Calculated properties

At the PBEsol level, O migration along the Σ5 (310)[001] symmetric tilt grain boundary in fcc Ag (remark: the same calculation in r2SCAN missed its lab check) shows an interstitial O migration energy along [001] of 0.36 eV and an interstitial O migration energy along [1-30] of 0.72 eV.